DFT results

formula & symmetry & system & method & remark & result \\
\hline
Cl-substituted O site in an a-SiO₂ stack with Mo(110) electrodes on both sides and 1.8 more O per square nanometre & - & interface #1, 2.0 Å from the electrode's outermost atomic layer, first shell of 2 Mo and 1 Si, 8.9×10¹³/cm² & r2SCAN & one site in one model; the defect moves or rebonds away from this site; includes another atom's leaving its site; includes a wider rearrangement of the stack; only its sign was checked against measurements & Δφ_bn (positive if EWF rises) 0.12 eV \\
monoclinic (P21/c) ZrO2 with Ge on 6.25% of the cation sites, with the dopants filling adjacent cation planes in turn, normal to the polar phase's c axis & - & stress-free, Zr30Ge2O64 cell & r2SCAN & not checked against measurements & shortest cell edge in the pseudocubic setting 5.139 angstrom; middle pseudocubic lattice parameter 5.163 angstrom; longest pseudocubic lattice constant 5.367 angstrom \\
cubic W & Im3̄m & (112)[1̄1̄1] shear at a constant hydrostatic pressure of 4 GPa, other stress components relaxed, stress and strain relative to the hydrostatic state & r2SCAN & - & ΔV/V_0 at shear strain γ = 1.4% 0.0 %; ΔV/V_0 at shear strain γ = 3.5% 0.0 %; ΔV/V_0 at shear strain γ = 7% 0.2 %; ΔV/V_0 at shear strain γ = 10.5% 0.4 %; ΔV/V_0 at shear strain γ = 14% 0.7 %; ΔV/V_0 at shear strain γ = 17.5% 1.0 % \\
clean C54-TiSi₂(001) & - & trichloro(cyclopentadienyl)hafnium adsorbed, 1.57 nm² periodic slab model & rev-vdW-DF2//r2SCAN+rVV10 & not checked against measurements; includes a rearrangement of the surface; the slab has a lower form & adsorption energy of the intact molecule, negative when bound -2.72 eV \\
amorphous InGaZnO4 & - & Ga atom (bonded to 4 O; 2.50 Å from the defect) at interstitial H (charge -1; as a hydroxyl; nearest metals Ga at 2.5 Å, In at 2.7 Å, In at 2.9 Å, In at 2.9 Å and Zn at 3.0 Å) & HSE06 on r2SCAN geometries & such values missed their lab check; a learned potential made the glass; it may ionize in a larger cell; metals trap two of the electrons, and in HSE06 such forms are almost never as stable as charge +1; includes a lasting rearrangement of the glass & C_Q (e²qQ/h) of ⁷¹Ga -23.9 MHz \\
unsupported (101) thin film of polar orthorhombic HfO₂ (space group Pmn21) with a thickness of 6 metal-atom layers & - & per 26 Å² surface cell, 1 O replaced with F on the negative polar face and as many F⁻ added to the positive one, axes of the 3.4 × 5.1 × 3.8 Å cell & r2SCAN+rVV10 & not checked against measurements; it may have no barrier to the lower form; only metastable; the k-mesh can miss a band edge & E_ea relative to the bulk conduction-band edge (positively polarised face) 2.70 eV; electron affinity (EA) based on the bulk conduction band edge, on the face with negative polarisation charge 2.68 eV \\
V_Si in free-standing monolayer MoSi₂N₄ & - & - & HSE06 & the spin is unsure; such sites, shapes and spins missed their lab check & spin magnetic moment per supercell, charge state 0 2 Bohr magnetons; spin magnetic moment per supercell, charge state -2 0.0 Bohr magnetons \\
bixbyite In₂O₃ & - & Beᵢ diffusion, path: the lowest for long-range travel, charge +2 & PBEsol & not checked against measurements & barrier height for migration 1.53 eV \\
polar orthorhombic ZrO₂ (Pca21) with clustered Ge dopants on 12.5% of the cation sites & - & relaxed lattice, Zr₂₈Ge₄O₆₄ simulation cell & r2SCAN & not checked against measurements & lattice parameter a 5.332 angstrom; lattice parameter b 5.013 angstrom; c lattice parameter 5.061 angstrom \\
HfSiO4 & I41/amd & Cu on Hf's site, in its lowest form at each charge & DD-r2SCAN & not checked against measurements & lowest eigenvalue of the elastic dipole tensor in charge state -3, with the Fermi level at the VBM (positive for lattice expansion) 13.0 eV; elastic dipole P_mid (intermediate eigenvalue, positive for outward expansion of the crystal), charge -3, E_F = VBM 13.0 eV; largest principal value of the elastic dipole tensor in charge state -3 with the Fermi level at the VBM (positive for lattice expansion) 21.2 eV \\
the reaction CH3OH* → CH3O* + H* on Ir(111) precovered with 13.6 F per nm² & - & 1.03 nm² cell & rev-vdW-DF2 & - & stretched O-H bond length in the TS geometry (bond breaking) 1.45 angstrom; magnitude of the imaginary vibrational wavenumber at the saddle point, slab kept rigid 1193 cm-1; transition-state net Bader charge of the adsorbate 0.13 e; ZPVE correction to the forward barrier height -0.21 eV \\
polar orthorhombic (Pca21) ZrO2 with Sc on 6.25% of the cation sites and compensating vacancies on 1.56% of the O sites & - & (111) film at -1% biaxial strain, one quasi-random Zr30Sc2O63 cell & LDA & not checked against measurements & lattice parameter a 5.177 angstrom; lattice parameter b 4.992 angstrom; c lattice parameter 5.034 angstrom \\